We ran PET-MAD-S 1.6 (machine-learned potential) on N substituting for C (site 1 of 2) in Si3CGe2 in Cm (1 in 6) and found that its substitution energy is -1.1 eV.

When C substituting for N (next to 6 Al) in Al3InN4 in Pm-3m (12.5% C) is calculated with r2SCAN+D3(BJ) (remark: doubtful: the moment doesn't fit the electron count, so bands are partly filled on this k-mesh), the computed widest gap near the Fermi level is 2.972 eV and the computed gap between filled and empty levels is 0.000 eV.

We ran PBEsol on AsGa4In2P5 in P1, No. 1 and found that its computed widest gap near the Fermi level is 0.515 eV and its computed gap between filled and empty levels is 0.515 eV.

We ran PBE on a neutral O vacancy (site 2 of 2) in Cu8O3S in P-42m, No. 111 (24-atom host supercell, chemical potentials taken from the elemental phases) (remark: doubtful: it includes the strain energy of another functional's geometry) and found that its defect formation energy is 1.3 eV.

Experiment gives the (110) surface of GaAs (F-43m) an electron affinity of 4.07 eV (single crystal, (110) face, photoelectric threshold minus gap). We ran PBE on the (110) surface of zinc-blende GaAs in F-43m (10.2 Å film) and found that its electron affinity is 4.1 eV.

We ran PBEsol on the (11-20) ClMg2P surface in P-6m2, No. 187 (thickness t = 6.7 Å) and found that its surface energy is 0.4 J/m2.

When a neutral Pt-on-Cu antisite defect (site 3 of 3) in Cu5Pt in Cmmm, No. 65 (36-atom simulation cell, Pt-rich chemical potentials) is calculated with PET-OMat-S (machine-learned potential), the defect formation energy is -0.3 eV.

When BaNa3P3Sr2 in Amm2, No. 38 is calculated with PBE, the mean electron mass is 0.16 m_e.